PBE0-D3(BJ)/SMD//B3LYP-D4 run on Ge-Ge bond cleavage by HF in the germanium cluster model Ge(OH)3-GeH3 in water, 3 extra explicit H2O, [etchant] = 1 M, associative pathway (remark: this method missed its lab check; ωB97M-V's barriers for Ge and SiGe are far above those from measured etch rates) finished: ΔG‡(25 °C, largest rise from reactants or any earlier minimum) = 151.9 kJ mol⁻¹, log10 of the per-bond transition state theory rate in s⁻¹ at 25 °C in 1 M etchant = -13.8
LC-ωPBE-D3(BJ)/SMD//B3LYP-D4 run on the aqueous cleavage of the Zn-O bond of Zn(OH)(H2O)2-OSn(OH)3 (a cluster model of an oxide of In, Ga, Zn or Sn, such as IGZO or ITO) by oxalic acid, 3 further explicit waters, etchant at 1 mol/L, a path on which the metal first binds the new group (remark: this method missed its lab check; the vibrations don't confirm a saddle; the metal has fewer neighbors than in many solids, so may react far more easily than its film; the metal may hold too few waters; ωB97M-V's barriers on metals are below measured ones; forms with a further bridge, which can be much lower, were left out) finished: ΔG‡(25 °C, largest rise from reactants or any earlier minimum) = 40.7 kJ mol⁻¹, log10 of the per-bond transition state theory rate in s⁻¹ at 25 °C in 1 M etchant = 5.7
DLPNO-CCSD(T)/CBS//B3LYP-D4 plus ωB97M-V/SMD solvation run on aqueous-phase Si–F bond scission in Si(OH)2F-F by water (aided by HF), 3 extra explicit H2O, [etchant] = 1 M, associative pathway (remark: this method missed its lab check) finished: ΔG‡(25 °C, largest rise from reactants or any earlier minimum) = 70.7 kJ mol⁻¹, log10 of the per-bond transition state theory rate in s⁻¹ at 25 °C in 1 M etchant = 0.4
PBE0-D3(BJ)/SMD//B3LYP-D4 run on aqueous-phase Si–H scission of SiHF2-H by HF, 3 extra explicit H2O, [etchant] = 1 M, associative pathway (remark: this method missed its lab check) finished: ΔG‡(25 °C, largest rise from reactants or any earlier minimum) = 50.5 kJ mol⁻¹, log10 of the per-bond transition state theory rate in s⁻¹ at 25 °C in 1 M etchant = 3.9
PBE0-D3(BJ)/SMD//B3LYP-D4 run on aqueous cleavage of the Si-O bond of Si(CH3)3-OSi(OH)3 (a cluster model of a silylated oxide or low-k film) by F⁻ with NH4⁺, reactants plus 3 explicit H2O, preformed etchant complex conc. 1 M, associative mechanism (remark: this method missed its lab check) finished: ΔG‡(25 °C, largest rise from reactants or any earlier minimum) = 90.5 kJ mol⁻¹, per-bond log10 TST rate (rate in s⁻¹) for 1 M preassociated etchant at T = 25 °C = -3.1
PBE0-D3(BJ)/SMD//B3LYP-D4 run on aqueous oxidation of the Si-B bond of Si(OH)3-BH3⁻ (a cluster model of boron-doped silicon) by peracetic acid, microsolvated by 3 additional waters, 1 mol/L etchant, concerted oxidation (remark: this method missed its lab check) finished: ΔG‡(25 °C, largest rise from reactants or any earlier minimum) = 87.9 kJ mol⁻¹, log10 of the per-bond transition state theory rate in s⁻¹ at 25 °C in 1 M etchant = -2.6
ωB97M-V/C-PCM//B3LYP-D4 run on aqueous cleavage of the Si-O bond of Si(CH(CH3)2)(OH)2-OSiH3 (a cluster model of a low-k film or a silane's monolayer) by HF2⁻, 3 extra explicit H2O, [etchant] = 1 M, associative pathway (remark: this method missed its lab check) finished: ΔG‡(25 °C, largest rise from reactants or any earlier minimum) = 63.9 kJ mol⁻¹, log10 of the per-bond transition state theory rate in s⁻¹ at 25 °C in 1 M etchant = 1.6
ωB97M-V/SMD//B3LYP-D4 run on Ti–N bond cleavage in Ti(OH)3-NHTi(OH)3 (a cluster model of an oxidized titanium nitride surface) by HF2⁻ in aqueous solution, pathway with the entering group first bound to the metal, at 1 M etchant with 3 more explicit waters (remark: this method missed its lab check; the metal has fewer neighbors than in many solids, so may react far more easily than its film; the metal may hold too few waters; ωB97M-V's barriers on metals are below measured ones; forms with a further bridge, which can be much lower, were left out) finished: ΔG‡(25 °C, largest rise from reactants or any earlier minimum) = 38.3 kJ mol⁻¹, log10 of the per-bond transition state theory rate in s⁻¹ at 25 °C in 1 M etchant = 6.1
PBE0-D3(BJ)/SMD//B3LYP-D4 run on the aqueous cleavage of the In-P bond of In(OH)2(H2O)-PH2 (a cluster model of InP) by water, no further explicit waters, etchant at 1 mol/L, hydrolysis (remark: this method missed its lab check; a lower path may exist; the metal has fewer neighbors than in many solids, so may react far more easily than its film; the metal may hold too few waters; ωB97M-V's barriers on metals are below measured ones) finished: ΔG‡(25 °C, largest rise from reactants or any earlier minimum) = 125.7 kJ mol⁻¹, log10 of the Eyring rate constant per bond (s⁻¹) in pure water at 25 °C = -9.2
r2SCAN-D4/SMD//B3LYP-D4 run on splitting of Si(CH3)3–OSiH3 (a cluster mimicking low-k organosilica) at the Si–O bond by HF and H3O⁺ acting together in water, with 3 extra waters treated explicitly, 1 mol L⁻¹ preassembled etchant, direct pathway involving no adduct (remark: this method missed its lab check) finished: ΔG‡(25 °C, largest rise from reactants or any earlier minimum) = 85.5 kJ mol⁻¹, per-bond log10 TST rate (rate in s⁻¹) for 1 M preassociated etchant at T = 25 °C = -2.2
ωB97M-V/SMD//B3LYP-D4 run on the aqueous cleavage of the Si-O bond of Si(OSiH3)2F-OSiH3 (a cluster model of SiO2) by H2PO4⁻, 3 further explicit waters, etchant at 1 mol/L, an alternative to the lowest path found, associative path (remark: this method missed its lab check) finished: ΔG‡(25 °C, largest rise from reactants or any earlier minimum) = 51.9 kJ mol⁻¹
ωB97M-V/SMD//B3LYP-D4 run on the aqueous cleavage of the Si-O bond of Si(OSi(OH)3)F2-OSi(OH)3 (a cluster model of SiO2) by HF, 3 further explicit waters, etchant at 1 mol/L, associative path (remark: this method missed its lab check) finished: ΔG‡(25 °C, largest rise from reactants or any earlier minimum) = 36.1 kJ mol⁻¹, log10 of the per-bond transition state theory rate in s⁻¹ at 25 °C in 1 M etchant = 6.5, log10 k_Eyring (second order, per bond, k in L mol⁻¹ s⁻¹, dilute limit, 25 °C) = 6.5
PBE0-D3(BJ)/SMD//B3LYP-D4 run on the aqueous cleavage of the Si-Si bond of Si(SiH3)(OH)2-SiH3 (a cluster model of silicon) by HO2⁻ (keeping its O-O bond), 3 further explicit waters, etchant at 1 mol/L, an alternative to the lowest path found, associative path (remark: this method missed its lab check) finished: ΔG‡(25 °C, largest rise from reactants or any earlier minimum) = 40.2 kJ mol⁻¹
ωB97M-V/SMD//B3LYP-D4 run on aqueous cleavage of the Ge-S bond of Ge(OH)3-SGeH3 (a cluster model of sulfur-passivated germanium) by acid hydrolysis with H3O⁺, 3 extra explicit H2O, [etchant] = 1 M, associative pathway (remark: this method missed its lab check; probably too high, as the hydronium must stay beside the bond) finished: ΔG‡(25 °C, largest rise from reactants or any earlier minimum) = 104.0 kJ mol⁻¹, log10 of the per-bond transition state theory rate in s⁻¹ at 25 °C in 1 M etchant = -5.4, log10 k_Eyring (second order, per bond, k in L mol⁻¹ s⁻¹, dilute limit, 25 °C) = -5.4
PBE0-D3(BJ)/SMD//B3LYP-D4 run on cleavage of the Ge–H bond in the SiGe cluster model Ge(SiH3)3–H by HF in aqueous solution, with 3 extra water molecules treated explicitly, 1 mol L⁻¹ etchant, direct pathway involving no adduct (remark: this method missed its lab check; ωB97M-V's barriers for Ge and SiGe are far above those from measured etch rates) finished: ΔG‡(25 °C, largest rise from reactants or any earlier minimum) = 146.0 kJ mol⁻¹, log10 of the per-bond transition state theory rate in s⁻¹ at 25 °C in 1 M etchant = -12.8
PBE0-D3(BJ)/SMD//B3LYP-D4 run on the aqueous cleavage of the Si-N bond of Si(NH2)F2-NH2 (a cluster model of silicon nitride) by acid hydrolysis with H3O⁺, 3 further explicit waters, etchant at 1 mol/L, associative path (remark: this method missed its lab check; another path, with a much lower barrier, may be taken instead; ωB97M-V's Si-N barriers are far below those from measured etch rates) finished: ΔG‡(25 °C, largest rise from reactants or any earlier minimum) = 59.8 kJ mol⁻¹, log10 of the per-bond transition state theory rate in s⁻¹ at 25 °C in 1 M etchant = 2.3
r2SCAN-D4/SMD//B3LYP-D4 run on the aqueous cleavage of the Al-N bond of Al(OH)2(H2O)-NHAl(OH)2(H2O) (a cluster model of AlN) by HCl, 3 further explicit waters, etchant at 1 mol/L, its parts already together, a path on which the metal first binds the new group (remark: this method missed its lab check; the metal has fewer neighbors than in many solids, so may react far more easily than its film; the metal may hold too few waters; ωB97M-V's barriers on metals are below measured ones; forms with a further bridge, which can be much lower, were left out) finished: ΔG‡(25 °C, largest rise from reactants or any earlier minimum) = 55.6 kJ mol⁻¹, per-bond log10 TST rate (rate in s⁻¹) for 1 M preassociated etchant at T = 25 °C = 3.1
DLPNO-CCSD(T)/CBS//B3LYP-D4 plus ωB97M-V/SMD solvation run on the aqueous cleavage of the Ge-H bond of GeH(GeH3)2-H (a cluster model of germanium) by water, 3 further explicit waters, in pure water, direct path with no adduct (remark: this method missed its lab check; ωB97M-V's barriers for Ge and SiGe are far above those from measured etch rates) finished: ΔG‡(25 °C, largest rise from reactants or any earlier minimum) = 211.9 kJ mol⁻¹, log10 of the Eyring rate constant per bond (s⁻¹) in pure water at 25 °C = -24.3
ωB97M-V/C-PCM//B3LYP-D4 run on cleavage of the Hf-O bond in HfF3-OSi(OH)3 (a model cluster for Hf silicate) by aqueous HF, 1 M etchant, 3 extra explicit solvent waters, competing path to the lowest found, bond from metal to incoming group forms first (remark: this method missed its lab check; the metal has fewer neighbors than in many solids, so may react far more easily than its film; the metal may hold too few waters; ωB97M-V's barriers on metals are below measured ones; forms with a further bridge, which can be much lower, were left out) finished: ΔG‡(25 °C, largest rise from reactants or any earlier minimum) = 56.3 kJ mol⁻¹
ωB97M-V/SMD//B3LYP-D4 run on H3PO4-mediated Ge–O cleavage of GeF3-OSiH3 in water (cluster model for the oxide of SiGe), 3 extra explicit H2O, [etchant] = 1 M, associative pathway (remark: this method missed its lab check) finished: ΔG‡(25 °C, largest rise from reactants or any earlier minimum) = 53.6 kJ mol⁻¹, log10 of the per-bond transition state theory rate in s⁻¹ at 25 °C in 1 M etchant = 3.4
PBE0-D3(BJ)/SMD//B3LYP-D4 run on hydrolytic cleavage of the Si-Si bond of Si(OH)3-SiH2OH in liquid water (cluster model for Si), associative reaction in pure water with 3 more waters included explicitly (remark: this method missed its lab check) finished: ΔG‡(25 °C, largest rise from reactants or any earlier minimum) = 106.8 kJ mol⁻¹, log10 of the Eyring rate constant per bond (s⁻¹) in pure water at 25 °C = -5.9
LC-ωPBE-D3(BJ)/SMD//B3LYP-D4 run on HO2⁻-mediated Ge–H bond oxidation of the SiGe model cluster GeH2(SiH3)–H in aqueous solution, microsolvated by 3 additional waters, 1 mol/L etchant, concerted oxidation (remark: this method missed its lab check; B3LYP-D4 and ωB97M-V disagree, so the saddle may be misplaced; ωB97M-V's barriers for Ge and SiGe are far above those from measured etch rates) finished: ΔG‡(25 °C, largest rise from reactants or any earlier minimum) = 161.0 kJ mol⁻¹, log10 of the per-bond transition state theory rate in s⁻¹ at 25 °C in 1 M etchant = -15.4
ωB97M-V/C-PCM//B3LYP-D4 run on the aqueous cleavage of the Ge-O bond of Ge(OH)3-OGeH3 (a cluster model of GeO2) by HCl, 3 further explicit waters, etchant at 1 mol/L, its parts already together, associative path (remark: this method missed its lab check) finished: ΔG‡(25 °C, largest rise from reactants or any earlier minimum) = 24.6 kJ mol⁻¹, per-bond log10 TST rate (rate in s⁻¹) for 1 M preassociated etchant at T = 25 °C = 8.5
r2SCAN-D4/SMD//B3LYP-D4 run on HF-mediated Si–N bond cleavage in the Si(NH2)3-NHSiF3 cluster model of SiN_x in water, 3 extra explicit H2O, [etchant] = 1 M, associative pathway (remark: this method missed its lab check; probably overstates the barrier, as another protonated group would leave first; ωB97M-V's Si-N barriers are far below those from measured etch rates) finished: ΔG‡(25 °C, largest rise from reactants or any earlier minimum) = 81.1 kJ mol⁻¹, log10 of the per-bond transition state theory rate in s⁻¹ at 25 °C in 1 M etchant = -1.4
ωB97M-V/C-PCM//B3LYP-D4 run on the aqueous cleavage of the Si-Si bond of Si(SiH3)3-SiH3 (a cluster model of silicon) by HF2⁻, 3 further explicit waters, etchant at 1 mol/L, associative path (remark: this method missed its lab check) finished: ΔG‡(25 °C, largest rise from reactants or any earlier minimum) = 137.1 kJ mol⁻¹, log10 of the per-bond transition state theory rate in s⁻¹ at 25 °C in 1 M etchant = -11.2
LC-ωPBE-D3(BJ)/SMD//B3LYP-D4 run on In-O bond breaking by H2O in the water-solvated InF2(H2O)-OIn(OH)2(H2O) cluster model of In2O3, extra explicit H2O: 3, medium: pure water, reaction: hydrolysis (remark: this method missed its lab check; the metal has fewer neighbors than in many solids, so may react far more easily than its film; the metal may hold too few waters; ωB97M-V's barriers on metals are below measured ones; forms with a further bridge, which can be much lower, were left out) finished: ΔG‡(25 °C, largest rise from reactants or any earlier minimum) = 48.4 kJ mol⁻¹, log10 of the Eyring rate constant per bond (s⁻¹) in pure water at 25 °C = 4.3
r2SCAN-D4/SMD//B3LYP-D4 run on the aqueous cleavage of the Ge-H bond of Ge(GeH3)2(SiH3)-H (a cluster model of SiGe) by F⁻, 3 further explicit waters, etchant at 1 mol/L, direct path with no adduct (remark: this method missed its lab check; ωB97M-V's barriers for Ge and SiGe are far above those from measured etch rates) finished: ΔG‡(25 °C, largest rise from reactants or any earlier minimum) = 157.2 kJ mol⁻¹, log10 of the per-bond transition state theory rate in s⁻¹ at 25 °C in 1 M etchant = -14.7
LC-ωPBE-D3(BJ)/SMD//B3LYP-D4 run on reaction of H2SO4 with WO2(OH)–OWO2OH (model compound for WO3) that cleaves the W–O linkage in aqueous solution, 3 additional H2O treated explicitly, pre-associated etchant at 1 mol dm⁻³, initial addition of the new group to the metal as an alternative to the lowest route found (remark: this method missed its lab check; rough, as a constrained structure stands in for a saddle; the metal has fewer neighbors than in many solids, so may react far more easily than its film; the metal may hold too few waters; ωB97M-V's barriers on metals are below measured ones; forms with a further bridge, which can be much lower, were left out) finished: ΔG‡(25 °C, largest rise from reactants or any earlier minimum) = 56.2 kJ mol⁻¹
DLPNO-CCSD(T)/CBS//B3LYP-D4 plus ωB97M-V/SMD solvation run on the aqueous cleavage of the Si-N bond of Si(NH2)2(OH)-NH2 (a cluster model of silicon nitride) by HF, 3 further explicit waters, etchant at 1 mol/L, an alternative to the lowest path found, associative path (remark: this method missed its lab check; ωB97M-V's Si-N barriers are far below those from measured etch rates) finished: ΔG‡(25 °C, largest rise from reactants or any earlier minimum) = 20.7 kJ mol⁻¹
r2SCAN-D4/SMD//B3LYP-D4 run on reaction of H2SO4 with Ga(OH)2(H2O)–OGa(OH)2(H2O) (model compound for Ga2O3) that cleaves the Ga–O linkage in aqueous solution, with 3 extra waters treated explicitly, 1 mol L⁻¹ preassembled etchant, metal first coordinates the incoming group (remark: this method missed its lab check; the metal has fewer neighbors than in many solids, so may react far more easily than its film; the metal may hold too few waters; ωB97M-V's barriers on metals are below measured ones; forms with a further bridge, which can be much lower, were left out) finished: ΔG‡(25 °C, largest rise from reactants or any earlier minimum) = 57.6 kJ mol⁻¹, per-bond log10 TST rate (rate in s⁻¹) for 1 M preassociated etchant at T = 25 °C = 2.7
PBE0-D3(BJ)/SMD//B3LYP-D4 run on aqueous cleavage of the Si-N bond of Si(OSi(OH)3)(OH)2-NHSiH3 (a cluster model of nitride with silica on it) by H3PO4, 3 extra explicit H2O, [etchant] = 1 M, associative pathway (remark: this method missed its lab check; ωB97M-V's Si-N barriers are far below those from measured etch rates) finished: ΔG‡(25 °C, largest rise from reactants or any earlier minimum) = 25.5 kJ mol⁻¹, log10 of the per-bond transition state theory rate in s⁻¹ at 25 °C in 1 M etchant = 8.3
r2SCAN-D4/SMD//B3LYP-D4 run on reaction of H3PO4 with Ga(OH)2(H2O)–AsH2 (model compound for GaAs) that cleaves the Ga–As linkage in aqueous solution, no further explicit waters, etchant at 1 mol/L, a path on which the metal first binds the new group (remark: this method missed its lab check; the metal has fewer neighbors than in many solids, so may react far more easily than its film; the metal may hold too few waters; ωB97M-V's barriers on metals are below measured ones) finished: ΔG‡(25 °C, largest rise from reactants or any earlier minimum) = 60.9 kJ mol⁻¹, log10 of the per-bond transition state theory rate in s⁻¹ at 25 °C in 1 M etchant = 2.1